Computed values

Q: What does r2SCAN+SOC give for SnPb6S7 in No. 148 (remark: doubtful: it includes the strain energy of another functional's geometry)?
A: The enthalpy of formation is -0.54 eV atom⁻¹.

Q: What does BEEF-vdW give for BiSn4Ga2As in No. 82?
A: The enthalpy of formation is 0.00 eV atom⁻¹.